Computed values

According to LDA, CsCl-type RhAl ((111)-plane biaxial strain: -1%) has a density of states within about 0.2 eV of the Fermi level of 0.273 states/eV per atom, a mean Fermi velocity of 5.663 10⁵ m/s, an energy relative to the unstrained cell of 3.593 meV/atom and a mean in-plane stress, positive in tension of -4.457 GPa.
According to r2SCAN+rVV10, Cu8Ga [I4/mmm, No. 139] (lattice fixed to that of Pd8Ga) (remark: doubtful) has a density of states within about 0.2 eV of the Fermi level of 0.355 states/eV per atom.
According to PBEsol+SOC, Pd2Cu3In3 [P-62m, No. 189] has a density of states within about 0.2 eV of the Fermi level of 0.222 states/eV per atom.
At the LDA level, MgCrBr6 [R-3, No. 148] shows a density of states within about 0.2 eV of the Fermi level of 0.505 states/eV per atom, a spin polarisation near the Fermi level of 92.14 % and a largest spin moment on one atom of 2.328 μB.
At the r²SCAN level, SrCo2O3 [Cmmm] shows a density of states within about 0.2 eV of the Fermi level of 0.410 states/eV per atom and a spin polarisation near the Fermi level of -47.79 %.
According to WC, ZrPtZn [P-62m, No. 189] (lattice fixed to that of ZrPtAl) has a density of states within about 0.2 eV of the Fermi level of 0.699 states/eV per atom.
At the HISS level, HfNbIr4Zn2 [P4/mmm] shows a density of states within about 0.2 eV of the Fermi level of 0.213 states/eV per atom.
At the PBEsol level, Ti4NbCo5 [P4/mmm, No. 123] shows a density of states within about 0.2 eV of the Fermi level of 0.969 states/eV per atom, a spin polarisation near the Fermi level of 14.98 % and a largest spin moment on one atom of 0.815 μB.
At the LAK level, WH [P63/mmc, No. 194] shows a density of states within about 0.2 eV of the Fermi level of 0.315 states/eV per atom and a mean Fermi velocity of 5.006 10⁵ m/s.
At the LDA level, Co2AgSn4 [R-3m, No. 166] shows a density of states within about 0.2 eV of the Fermi level of 0.507 states/eV per atom.
At the vdW-DF level, HfTaNbC3 [P3m1, No. 156] (biaxially strained by +2.4% in the (11-20) plane, cell otherwise fixed) shows a density of states within about 0.2 eV of the Fermi level of 0.301 states/eV per atom.
According to PBEsol, L10 VRh has a density of states within about 0.2 eV of the Fermi level of 1.075 states/eV per atom and a mean Fermi velocity of 4.447 10⁵ m/s.
According to optB86b-vdW, YIn4N5 [I-4m2] has a density of states within about 0.2 eV of the Fermi level of 0.040 states/eV per atom.
At the HSE06 level, MnPt2Ga [P4/mmm, No. 123] (remark: not the ground state) shows a density of states within about 0.2 eV of the Fermi level of 0.220 states/eV per atom, a spin polarisation near the Fermi level of -3.27 % and a largest spin moment on one atom of 4.385 μB.
At the r²SCAN level, FeB-type MnB [Pnma, No. 62] ((100)-plane biaxial strain: -1%) shows a density of states within about 0.2 eV of the Fermi level of 0.217 states/eV per atom, a spin polarisation near the Fermi level of -19.34 %, a largest spin moment on one atom of 2.219 μB, an energy relative to the unstrained cell of 2.979 meV/atom and a mean in-plane stress, positive in tension of -5.819 GPa.
At the HSE03 level, La4AsTe3 [Cmmm, No. 65] shows a density of states within about 0.2 eV of the Fermi level of 0.428 states/eV per atom.